With DFT-r2SCAN, we obtain for AgAl (100) (space group P4/nmm) (film thickness 7.1 Å) a nearest-neighbor distance averaged over all atoms of 2.757 Å, a film thickness t from the outermost nuclear positions of 5.621 Å and a minimum atomic pair distance r_min of 2.685 Å.

With DFT-HSE06, we obtain for the (010) surface of Na3BrI2 (space group Immm) (9.4 Å film) a nearest-neighbor distance averaged over all atoms of 3.086 Å, a film thickness t from the outermost nuclear positions of 6.534 Å and a minimum atomic pair distance r_min of 2.992 Å.

With DFT-PBEsol, we obtain for Cr2Al3 (001) (space group P4132) (film thickness 11.3 Å) (remark: doubtful) a nearest-neighbor distance averaged over all atoms of 2.500 Å, a film thickness t from the outermost nuclear positions of 10.70 Å and a minimum atomic pair distance r_min of 2.237 Å.

Calculations on a (100) film of Pd8SbTe2 (about 7 Å thick (on the ordered crystal's own axes), with Se for the outermost Te) with DFT-PBEsol yield a nearest-neighbor distance averaged over all atoms of 2.554 Å, a vertical distance between the top and bottom atoms of 5.266 Å and a distance from a substituent to the closest unsubstituted atom of the slab of 2.430 Å.

Calculations on SrCa8Pd6 (0001) (space group R-3) (film thickness 12.0 Å) with DFT-r2SCAN yield a nearest-neighbor distance averaged over all atoms of 2.963 Å, a film thickness t from the outermost nuclear positions of 10.11 Å and a minimum atomic pair distance r_min of 2.944 Å.

With DFT-r2SCAN, we obtain for the (11-20) surface of MgZnGa (space group P-6m2) (6.5 Å film) a nearest-neighbor distance averaged over all atoms of 2.661 Å, a film thickness t from the outermost nuclear positions of 4.659 Å and a minimum atomic pair distance r_min of 2.518 Å.

Calculations on K6O2Se (11-20) (space group P-31m) (film thickness 6.9 Å) with DFT-HSE06 yield a nearest-neighbor distance averaged over all atoms of 2.558 Å, a film thickness t from the outermost nuclear positions of 5.613 Å and a minimum atomic pair distance r_min of 2.391 Å.

With DFT-r2SCAN, we obtain for TaNb2Al (110) (space group P4/mmm) (film thickness 9.5 Å) a nearest-neighbor distance averaged over all atoms of 2.767 Å, a film thickness t from the outermost nuclear positions of 7.775 Å and a minimum atomic pair distance r_min of 2.716 Å.

With DFT-PBEsol, we obtain for a (10-10)-oriented film of Y4PdZn2Al (slab thickness ca. 7 Å, Miller indices {211} in the underlying cubic lattice, Ga substitution at the outermost Al positions) a nearest-neighbor distance averaged over all atoms of 2.907 Å, a vertical distance between the top and bottom atoms of 5.861 Å and a distance from a substituent to the closest unsubstituted atom of the slab of 2.917 Å.

Calculations on CaSnO3 (11-20) (space group R-3) (film thickness 8.3 Å) with DFT-HSE06 yield a nearest-neighbor distance averaged over all atoms of 2.067 Å, a film thickness t from the outermost nuclear positions of 7.344 Å and a minimum atomic pair distance r_min of 1.952 Å.

With r2SCAN+D3(BJ), we obtain for a 2D form of ordered AgBr0.5I0.5 (space group P63mc) (1-layer) a nearest-neighbor distance averaged over all atoms of 2.777 Å, a vertical distance between the top and bottom atoms of 4.069 Å and a lattice parameter a of 4.379 Å.

Calculations on InGa3P3As (11-20) (space group R3m) (film thickness 5.9 Å) with DFT-HSE06 yield a nearest-neighbor distance averaged over all atoms of 2.388 Å, a film thickness t from the outermost nuclear positions of 4.886 Å and a minimum atomic pair distance r_min of 2.322 Å.

Calculations on hexagonal Ti3Sn (0001) (film thickness 4.7 Å) with DFT-r2SCAN yield a nearest-neighbor distance averaged over all atoms of 2.767 Å, a film thickness t from the outermost nuclear positions of 3.001 Å and a minimum atomic pair distance r_min of 2.693 Å.

Calculations on TaCo6Si6 (10-11) (space group P6/mmm) (film thickness 7.3 Å) with DFT-r2SCAN yield a nearest-neighbor distance averaged over all atoms of 2.311 Å, a film thickness t from the outermost nuclear positions of 5.914 Å and a minimum atomic pair distance r_min of 2.231 Å.

With DFT-r2SCAN, we obtain for Y2NiZn (110) (space group Fm-3m) (film thickness 7.3 Å) a nearest-neighbor distance averaged over all atoms of 2.885 Å, a film thickness t from the outermost nuclear positions of 5.010 Å and a minimum atomic pair distance r_min of 2.680 Å.

With DFT-PBEsol, we obtain for RhCo2Al3 (110) (space group P4/mmm) (film thickness 8.2 Å) a nearest-neighbor distance averaged over all atoms of 2.434 Å, a film thickness t from the outermost nuclear positions of 6.303 Å and a minimum atomic pair distance r_min of 2.373 Å.

Calculations on the (11-20) surface of NiAgCu2 (space group R-3m) (5.2 Å film) with DFT-PBEsol yield a nearest-neighbor distance averaged over all atoms of 2.426 Å, a film thickness t from the outermost nuclear positions of 4.335 Å and a minimum atomic pair distance r_min of 2.303 Å.

Calculations on NaNiO2 (110) (space group P21/c) (film thickness 11.7 Å) with DFT-HSE06 yield a nearest-neighbor distance averaged over all atoms of 1.965 Å, a film thickness t from the outermost nuclear positions of 11.00 Å and a minimum atomic pair distance r_min of 1.830 Å.

Calculations on CaNi2In2 (010) (space group C2/m) (film thickness 7.9 Å) with DFT-r2SCAN yield a nearest-neighbor distance averaged over all atoms of 2.541 Å, a film thickness t from the outermost nuclear positions of 6.179 Å and a minimum atomic pair distance r_min of 2.311 Å.

Calculations on RbLiGeF6 (11-20) (space group P312) (film thickness 5.2 Å) with DFT-r2SCAN yield a nearest-neighbor distance averaged over all atoms of 1.926 Å, a film thickness t from the outermost nuclear positions of 5.943 Å and a minimum atomic pair distance r_min of 1.720 Å.

With DFT-PBEsol, we obtain for BiAlTe3 (010) (space group P21/m) (film thickness 4.1 Å) a nearest-neighbor distance averaged over all atoms of 2.663 Å, a film thickness t from the outermost nuclear positions of 3.463 Å and a minimum atomic pair distance r_min of 2.553 Å.

With DFT-r2SCAN, we obtain for TaRuAu (100) (space group I4mm) (film thickness 13.2 Å) a nearest-neighbor distance averaged over all atoms of 2.604 Å, a film thickness t from the outermost nuclear positions of 11.86 Å and a minimum atomic pair distance r_min of 2.412 Å.

With DFT-HSE06, we obtain for HgZn2S3 (110) (space group P21) (film thickness 11.4 Å) a nearest-neighbor distance averaged over all atoms of 2.330 Å, a film thickness t from the outermost nuclear positions of 10.83 Å and a minimum atomic pair distance r_min of 2.232 Å.

With DFT-PBEsol, we obtain for monoclinic ZrO2 (001) (film thickness 10.4 Å) a nearest-neighbor distance averaged over all atoms of 2.019 Å, a film thickness t from the outermost nuclear positions of 9.969 Å and a minimum atomic pair distance r_min of 1.966 Å.

With DFT-HSE06, we obtain for the (001) surface of RbSbO2 (space group C2/c) (7.0 Å film) a nearest-neighbor distance averaged over all atoms of 2.161 Å, a film thickness t from the outermost nuclear positions of 5.230 Å and a minimum atomic pair distance r_min of 1.872 Å.

With DFT-r2SCAN, we obtain for WNi2Cu (110) (space group P4/mmm) (film thickness 5.6 Å) a nearest-neighbor distance averaged over all atoms of 2.485 Å, a film thickness t from the outermost nuclear positions of 3.670 Å and a minimum atomic pair distance r_min of 2.467 Å.

With DFT-r2SCAN, we obtain for Ba2MgAu (11-20) (space group R3m) (film thickness 14.2 Å) a nearest-neighbor distance averaged over all atoms of 3.049 Å, a film thickness t from the outermost nuclear positions of 12.48 Å and a minimum atomic pair distance r_min of 2.642 Å.

With HSE06+D3, we obtain for a 2D form of Li2HfCl6 (space group R-3) (thickness of 2 layers) a nearest-neighbor distance averaged over all atoms of 2.466 Å, a vertical distance between the top and bottom atoms of 8.759 Å and an average spacing between neighboring layers of 5.978 Å.

With DFT-PBEsol, we obtain for ScNi2Sb (110) (space group Fm-3m) (film thickness 6.5 Å) a nearest-neighbor distance averaged over all atoms of 2.604 Å, a film thickness t from the outermost nuclear positions of 4.500 Å and a minimum atomic pair distance r_min of 2.545 Å.

Calculations on the (110) surface of Mg3ZrPt2 (space group Pmc21) (3.7 Å film) with DFT-r2SCAN yield a nearest-neighbor distance averaged over all atoms of 2.609 Å, a film thickness t from the outermost nuclear positions of 2.810 Å and a minimum atomic pair distance r_min of 2.556 Å.

Calculations on Mg2PtSn (110) (space group P4/mmm) (film thickness 8.9 Å) with DFT-r2SCAN yield a nearest-neighbor distance averaged over all atoms of 2.752 Å, a film thickness t from the outermost nuclear positions of 7.002 Å and a minimum atomic pair distance r_min of 2.584 Å.

With DFT-r2SCAN, we obtain for HfZrVN3 (010) (space group Imm2) (film thickness 8.9 Å) a nearest-neighbor distance averaged over all atoms of 2.157 Å, a film thickness t from the outermost nuclear positions of 6.881 Å and a minimum atomic pair distance r_min of 2.067 Å.